compound & system & functional & remark & mean ICOHP per Cl-Sn bond, added Cl with 2 Sn neighbors [eV] & ICOBI-derived mean bond order of Cl–Sn bonds formed by added Cl having 2 Sn in the first coordination shell \\
\hline
initially bare rutile-phase SnO$_{2}$(110) with O replaced by Cl (2 Cl per O) at an areal density of 3.1 O nm⁻² & 1.29 nm² surface cell & r2SCAN+rVV10 & from a provisional projection; sensitive to the slab's thickness & -3.79 & 0.48 \\